Simulation summary

strontium magnesium rhodium nitride SrMgRh2N2 [P4/mmm, No. 123] by WC → density of states within about 0.2 eV of the Fermi energy 0.489 states/eV per atom
hafnium tantalum niobium carbide HfTaNbC2 [Imm2, No. 44], +1% biaxial strain in the (001) plane by hybrid DFT (HSE06) → density of states within about 0.2 eV of the Fermi energy 0.250 states/eV per atom, strain-induced change in total energy 5.011 meV atom⁻¹, average of the two in-plane principal stresses (tension taken as positive) 5.477 GPa
Sc4Pd4AgAu3 intermetallic [Imm2, No. 44] by PET-MAD-S 1.6 (machine-learned potential) → volume 17.6 A^3/atom
MnNi2Ga intermetallic [P4/mmm, No. 123], on the lattice of MnIr2Ga by hybrid DFT (HSE06) → density of states within about 0.2 eV of the Fermi energy 0.125 states/eV per atom, spin polarisation in the vicinity of the Fermi level 73.07 %, largest local magnetic moment (spin contribution) 4.251 μB [lab value: unstrained MnNi2Ga (tetragonal martensite): ordered moment = 2.83 μB (for Mn, extrapolated to 0 K by fit, polarised neutron scattering)]
Ga2AlN2As [Cm, No. 8] by DFT-PBEsol → speed of sound (shear waves, polycrystal) 3.617 km s⁻¹, Debye temperature ΘD from the average sound velocity 496.5 K
Si4GeSn3 [Cm] by DFT (r2SCAN) → formation energy from the elements 0.15 eV/atom
Cs2SeF4Cl2 [I4/m] by AM05 (remark: doubtful) → conduction-band effective mass 2.18 mₑ
rubidium potassium beryllium arsenide Rb2K2BeAs2 [R-3m, No. 166] by DFT (LDA) → directionally averaged hole effective mass (harmonic mean) 1.465 mₑ
B6PAs3Sb2 [P3m1] by DFT (r2SCAN) (remark: without LO-TO splitting) → highest-frequency Γ mode without LO–TO splitting 751 cm-1
GeSiC2 [P-4m2, No. 115], +2.4% biaxial strain in the (001) plane by PBEsol+D3(BJ) → strain-induced change in total energy 14.91 meV atom⁻¹, average of the two in-plane principal stresses (tension taken as positive) 8.835 GPa
yttrium aluminum carbide YAl3C3 [P63/mmc, No. 194] by evGW@r2SCAN → computed lowest direct band-gap energy E_dir 1.717 eV
CaZrIr2Al intermetallic [I-4m2, No. 119] by HSE12s → compression modulus 129 GPa